At the rev-vdW-DF2 level, Ta(NH3)I2* dissociation into TaI2* + NH3* on the nitrogen-terminated (10-11) surface of ε-TaN shows a transition-state Ta–N bond length for the bond being broken of 3.43 Å, a rigid-slab imaginary frequency at the first-order saddle point, given as a positive number of 145 cm-1, a net atomic Bader charges summed over the adsorbate in the transition state of 0.39 e and a zero-point energy correction to the forward activation energy of -0.07 eV.